DFT results

HSE predicts that the Ca-Cl pair (CaGa–ClO) in monoclinic gallium oxide (most favourable atomic arrangement for each defect charge) (remark: not checked against measurements) has a relaxation volume ΔV$_{rel}$ of the 0 charge state of 21.8 Å3, a biaxial strain coefficient of the formation energy, (001) plane, tensile strain positive, charge state q = 0 of -309 meV/% and a ∂E$_{form}$/∂ε for [100] uniaxial loading with free lateral relaxation, tensile strain positive, charge 0 of -68 meV/%.
PBEsol on r²SCAN geometries gives Mo migration by the interstitial mechanism in TaB2 (P6/mmm) (remark: not checked against measurements) a migration barrier within the (001) plane of 2.80 eV, an upper bound on the migration barrier for three-dimensional diffusion of 2.90 eV, a solution energy at the highest saddle point, relative to bulk Mo of 12.41 eV, an E$_{int}$ − E$_{min}$, with E$_{int}$ for the true interstitial and E$_{min}$ for the lowest-energy form, on a host site of 1.97 eV and a migration barrier for purely interstitial diffusion, without occupying a host lattice site of 0.82 eV.